Simulation summary

| Compound | Symmetry | Case | Theory | 3D migration barrier [eV] |
|---|---|---|---|---|
| copper(I) phosphate | P3̄m1 | migration of the Cu vacancy, ion charge: 1, path: the easiest that leads in all three directions | r2SCAN on a learned potential's paths | 0.75 |
| 2H-barium nickelate | P6₃/mmc | migration of the O vacancy, ion charge: -2, path: the easiest that leads in all three directions | r2SCAN+U on a learned potential's paths | 2.22 |